{"compound": "wurtzite AlN", "space_group": "P63mc", "system": "vacancy of N next to interstitial H, charge +2, C3v symmetry", "method": "DFT (r2SCAN)", "remark": "the H fills the vacancy", "mean distance from H to 3 Al neighbours (for the defect's H) [Å]": 2.009, "net spin moment [μB]": 0}